In the lab, CaTe (Fm-3m) shows a formation enthalpy of -65 kcal/mol (NaCl type, 298 K). HSE06+D3 gives NaCl-type CaTe a ΔEf of -1.92 eV per atom.
As measured, Li2Te (Fm-3m) has a formation enthalpy of -355.64 kJ/mol (298.15 K). SCAN predicts that antifluorite Li2Te has a ΔEf of -1.16 eV per atom.